## cubic Al2Pt [Fm-3m], nitrogen interstitial defect (N_i), lowest-energy site, N coordinated by 4 Al, host Pt atoms relaxed off their lattice sites
r²SCAN results
shortest N-Al distance: 1.97 Å
distance of N from the nearest ideal Pt site (a vacated one): 1.03 Å